Simulation summary

[r2SCAN] a-InGaZnO4 cooled at a rate of 270 × 10¹² K/s, Ga atom (bonded to 5 O; 3.36 Å from the defect) at interstitial H (charge -1; as H on metal; nearest metals Ga at 1.5 Å, Zn at 2.5 Å, In at 2.6 Å, Zn at 2.9 Å and In at 3.3 Å) (remark: not checked against measurements; a learned potential made the glass; usually not the lowest form at this charge; without the cell's charged background, about 0.2 eV higher per unit of positive charge; with the core hole its sign may differ): initial-state Ga 1s binding energy relative to the average for gallium in the defect-free film = 0.00 eV, initial-state ΔBE(Ga 1s) vs. the same atom without the defect = 0.10 eV